Simulation summary

Si4Ge3C (P-43m, No. 215); DFT-PBEsol; E_form 0.25 eV atom⁻¹
Sn2Hf2TeS3Se4, ultrathin sheet; DFT-PBE; E_form -0.80 eV atom⁻¹
Al5Ga3PAs7 (Cm); MACE-MPA-0 (machine-learned potential); E_form -0.45 eV atom⁻¹
BaSrCa2Ti4O12 (I4/mmm); SevenNet-0+D3(BJ) (machine-learned potential); E_form -3.23 eV atom⁻¹
ZnGaInO4 (R3m, No. 160); PBE+D3(BJ) (remark: doubtful: it includes the strain energy of another functional's geometry); E_form -1.69 eV atom⁻¹
TiNbRu2 (P4/mmm); DFT-PBEsol (remark: doubtful: it includes the strain energy of another functional's geometry); E_form -0.47 eV atom⁻¹
SnNiAuIn (P3m1, No. 156); DFT-PBE (remark: doubtful: it includes the strain energy of another functional's geometry); E_form -0.14 eV atom⁻¹
TaYSi2 (Pmc2_1, No. 26); DFT-PBE (remark: doubtful: it includes the strain energy of another functional's geometry); E_form -0.53 eV atom⁻¹